Computed values

Formula & Space group & Case & Method & Remark & net magnetization [μB per atom] \\
\hline
ordered MoGe$_{0.5}$Si$_{0.5}$ & Fm-3m, #225 & constrained to the Ru$_2$GeSi lattice & DFT-PBEsol & - & 0.00 \\
VZr$_3$ & Fm-3m, #225 & - & DFT-PBEsol & - & 0.46 \\
dicobalt phosphide (Co$_2$P) & Fm-3m, #225 & constrained to the Ir$_2$P lattice & DFT-PBEsol & - & 0.00 \\
BLaNV & P4/nmm, #129 & - & DFT-PBEsol & - & 0.10 \\
CoSn & Pm-3m, #221 & constrained to the CoGa lattice & DFT (LDA) & - & 0.00 \\
dinickel silicide (Ni$_2$Si) & I4/mmm, #139 & constrained to the Pt$_2$Si lattice & revPBE & - & 0.00 \\
MoSiV & F-43m, #216 & - & DFT-PBE & - & 0.37 \\
cobalt aluminide (CoAl) & Pm-3m, #221 & constrained to the IrAl lattice & optB86b-vdW & - & 0.03 \\
NiRu & R-3m, #166 & constrained to the NiCu lattice & DFT-PBEsol & - & 0.00 \\
CuTi & P4/mmm, #123 & constrained to the MoCu lattice & DFT-PBEsol & - & 0.00 \\
CoAuAl2 & Fm-3m & on the lattice of CoCuAl2 & DFT-PBEsol & - & 0.00 \\
LiTi$_2$ & P6$_3$/mmc, #194 & - & DFT-PBE & - & 0.40 \\
AlNi & R-3m & on the lattice of AlCu & DFT (LDA) & - & 0.00 \\
AlAsNV & P3m1, #156 & - & DFT-HSE06 & - & 0.54 \\
AgCo$_2$Ge & Fm-3m, #225 & constrained to the LiCo$_2$Ge lattice & LDA (VWN) & - & 0.00 \\
Hf3VN4 & P4/mmm & - & DFT-PBEsol & - & 0.14 \\
IrNi & P-3m1, #164 & - & DFT (LDA) & doubtful & 0.03 \\
AgCu$_2$Ni & P4/mmm, #123 & constrained to the NiCu$_2$Zn lattice & LDA (VWN) & - & 0.00 \\
vanadium(II) fluoride (VF$_2$) & Fm-3m, #225 & - & DFT-PBEsol & - & 1.00 \\
TiNiGe & F-43m & on the lattice of TiPtGe & DFT (LDA) & - & 0.00 \\
C$_2$V & P6/mmm, #191 & constrained to the VB$_2$ lattice & WC & - & 0.00 \\
FeAg3 & Pm-3m & - & DFT-PBEsol & not the ground state & 0.74 \\
MoRu$_3$ & P4/mmm, #123 & constrained to the W$_3$Mo lattice & AM05 & - & 0.00 \\
titanium dibromide (TiBr$_2$) & Fm-3m, #225 & - & DFT (LDA) & - & 0.67 \\